DFT results

crystal & symmetry & system & functional & remark & formation energy [eV] \\
\hline
Cd3SSeTe & P3m1 & neutral Te vacancy, 24-atom cell, from the pure elements & GGA-PBEsol & - & 2.06 \\
MgZn2O3 & R3 & neutral Mg vacancy (site 1 of 2), 24-atom cell, from the pure elements & r²SCAN & - & 8.87 \\
SrCuSb & P63/mmc & neutral Sb vacancy, 24-atom cell, μi = μi(pure element) & r²SCAN & - & 3.96 \\
schafarzikite-type zinc antimonite & - & neutral Li in an interstitial position, 28-atom cell, μi = μi(pure element) & r²SCAN & - & 0.69 \\
ordered Sc0.5Ga0.5N & P3m1 & neutral native N interstitial, 36-atom cell, μi = μi(pure element) & GGA-PBEsol & - & 2.32 \\
ordered W0.5Mo0.5Se0.25Te1.75 & Pm & neutral Mo vacancy (next to 6 Te and 2 W), 24-atom cell, μi = μi(pure element) & PBE+D3(BJ) & - & 2.28 \\
ordered In2.5Al0.5NSb2 & Pm & neutral N vacancy (site 1 of 2), 24-atom cell, μi = μi(pure element) & r²SCAN & - & 0.14 \\
TiTaAl6 & Cmmm & neutral N in an interstitial position, 32-atom cell, μi = μi(pure element) & GGA-PBE & doubtful: it includes the strain energy of another functional's geometry & 0.20 \\
H2FeSO5 & C2/c & neutral O vacancy (3-fold site), 36-atom cell, μi = μi(pure element) & LAK & doubtful: it includes the strain energy of another functional's geometry & 3.10 \\
Ni2Zn3Si & Fd-3m & neutral N in an interstitial position, 24-atom cell, μi = μi(pure element) & PET-OMat-S (machine-learned potential) & - & 2.00 \\
HfTa2C3 & Immm & neutral C vacancy (site 1 of 2), 30-atom cell, from the pure elements & PET-MAD-S 1.6 (machine-learned potential) & - & 1.05 \\
tungsten mononitride (WN) & P-3m1 & neutral W vacancy, W-rich limit, 36-atom supercell & PET-MAD-S 1.6 (machine-learned potential) & - & -1.38 \\
6H-zinc sulfide & - & neutral Zn vacancy (site 3 of 3), S-rich limit, 36-atom supercell & PBE+D4 & doubtful: it includes the strain energy of another functional's geometry & 1.96 \\
Na4Pd3AuPb4 & C222 & neutral Na vacancy, 24-atom cell, μi = μi(pure element) & GGA-PBEsol & - & 0.74 \\
Y3SiF5 & P-62m & neutral F vacancy (2-fold site), 27-atom cell, from the pure elements & GGA-PBEsol & - & 5.67 \\
Mo3ReTe8 & Pmm2 & neutral Mo vacancy (site 3 of 3), 24-atom cell, μi = μi(pure element) & rVV10 & - & 2.56 \\